DFT results

Compound; System; Functional; Electronic density of states near the Fermi level (within about 0.4 eV) [states/eV per atom]
modified-fluorite RuO2; at 6 gigapascals; PBEsol+SOC; 0.528